Computed values

* rhombohedral Lu₂CCl₂ (R-3m, #166), sheet, thickness 1 layer: TM CBM depth below vacuum 4.8 eV
* monoclinic Cs₂PbSn₂Te₄(010) surface (C2/m, #12), 4.4 Å slab: HSE03 calculated band gap 1.2 eV